Simulation summary

* Y6PdTe2 in P-62m: r²SCAN+rVV10 density of states at the Fermi level 0.84 per eV per atom